Calculated properties

Calculations on the hexagonal Fe₃Al₂Ge (112̄0) surface in P6₃/mmc with r2SCAN yield a specific surface energy of 1.72 J m-2.